Simulation summary

Within DD-PBE0 on HSE06 geometries, vanadium incorporated on the Si sublattice complexed with Be incorporated on the Si sublattice in 4H-SiC (4H, charge state -2, S = 1/2, hexagonal and quasi-cubic Si sites, approximately Cs symmetry) is found to have a N↑ − N↓ summed over all Be atoms of -0.01 electrons, a N↑ − N↓ summed over all C atoms of -0.06 electrons, a N↑ − N↓ summed over all Si atoms of 0.06 electrons and a N↑ − N↓ summed over all V atoms of 1.01 electrons. Within r2SCAN on HSE06 geometries, Be incorporated on the Ga sublattice (BeGa) in wurtzite GaN in #186 (defect charge 0, electron spin 1/2, point symmetry close to C_3v) is found to have a N↑ − N↓ summed over all Be atoms of 0.00 electrons, a N↑ − N↓ summed over all Ga atoms of -0.02 electrons and a N↑ − N↓ summed over all N atoms of 1.02 electrons. A Be interstitial defect (Be_i) in diamond cubic Si (+1 charge state, S = 1/2, near-D3d symmetry) was studied in r2SCAN on HSE06 geometries, where its N↑ − N↓ summed over all Be atoms equals 0.36 electrons and its N↑ − N↓ summed over all Si atoms equals 0.64 electrons.